First-principles data

Q: What does HSE12 give for RuPt6Ag3 (P3m1)?
A: The calculated bandgap is 0.00 eV.

Q: What does DFT (r2SCAN) give for LiYTi2O6 (R3) (-0.5% uniaxial strain along [11-20])?
A: The calculated bandgap is 3.56 eV.